DFT results

When the band of the C-C stretch of CH3 bonded to C (mixed with the C-C stretch of CH2 bonded to C and Si; one mode per cell) at the reacting site after the step O-H* + Si(nPr)Cl3 → O-Si(nPr)Cl2* + HCl on low-cristobalite SiO₂(101) (single-silanol coverage: 4.9 nm⁻²) (simulation cell of 1.6 nm²) is calculated with DFT (PBEsol) (remark: such values missed their lab check in r2SCAN+rVV10; the product may have lower forms), the harmonic frequency is 1033 1/cm.